Simulation summary

When ZnCo₂ZrHf in Imm2 (+0.75% uniaxial strain parallel to [010]) is calculated with r²SCAN, the a is 4.026 Å, the unit-cell parameter b is 5.217 Å, the length of lattice vector c is 7.359 Å, the calculated density is 9.733 g/cm3, the mean nearest-neighbour distance is 2.463 Å and the shortest bond length from Hf to its first coordination sphere is 2.610 Å.
When Ag₃Au in Fmmm is calculated with BEEF-vdW, the average volume per atom is 19 Å³ per atom.
We ran optB88-vdW on Mg2ZnO3 in Immm and found that its average volume per atom is 10 Å³ per atom.
We ran r²SCAN on TiNbGaC in P63mc and found that its formation energy is -0.8 eV/atom.
When Ag2ZrCl6 in R-3 is calculated with LDA (remark: doubtful: it includes the strain energy of another functional's geometry), the formation energy is -1.3 eV/atom.
We ran r²SCAN on Ir2CoNiCu2Al6 in I4mm and found that its calculated energy gap is 0.0 eV.
When sodium tetraiodoaluminate in I4̄ is calculated with LDA (remark: doubtful), the hole effective mass mh* harmonically averaged over directions is 0.897 m0.
We ran PBEsol+U on BiZn₃Sr₃As₂H₃ in R3 (at 7.5 gigapascals) and found that its average volume per atom is 17 Å³ per atom.
We ran PBEsol on Cu₂Si in P6̄2m and found that its minimum optical phonon frequency ω_min at the Γ point (imaginary modes negative) is 88.28 1/cm, its phonon-limited basal-plane resistivity at 300 K is 14.81 μΩ-cm, its phonon-limited electrical resistivity ρc at 300 K is 15.68 μΩ-cm, its λ is 0.298 and its electronic MFP λe (T = 300 K) is 12.05 nm.
We ran PBEsol on PdMoHf₂ in P4/mmm (remark: without LO-TO splitting) and found that its highest phonon wavenumber at q = 0 (without LO–TO splitting) is 204 1/cm.
When B₃As₂Sb in Imm2 (biaxially strained by +1.2% in the (010) plane) is calculated with r²SCAN, the strain energy is 4.219 meV atom⁻¹ and the ⟨σ∥⟩ (tension positive) is 3.711 GPa.
We ran GW (G₀W₀@r2SCAN) on CaV2O6 in C2/m and found that its calculated energy gap is 5.1 eV.